First-principles data

the O-site N dopant in low-density a-InGaZnO4 (5.53 g/cc) (charge +1, as N bonded to an O, with O bonded to Zn at 1.95 Å, Zn at 1.99 Å, and N bonded to Zn at 2.01 Å, In at 2.09 Å, In at 2.14 Å) was studied in r²SCAN (remark: a learned potential made the glass; the holes would rather be in the valence band), where its O-N bond length equals 1.568 Å, its highest harmonic wavenumber of the defect's atoms, with the host held equals 725 cm-1, its Bader charge of that O equals -0.87 e and its Bader charge of that N equals -0.87 e.